Computed values

With rev-vdW-DF2, we obtain for atomic H on CO-precovered Rh(211) (5.6 CO/nm²) (1.07 nm² cell) a shortest bond from adsorbate H to surface Rh of 1.75 Å.